## La3O9ScY2 (Cm, No. 8), Ti_Y defect (site 2 of 2), 1 in 4
PBEsol results
remark: doubtful: the result may have an error that comes from the set-up or the analysis
mean distance from the doped site to its 7 nearest neighbours: 2.365 Å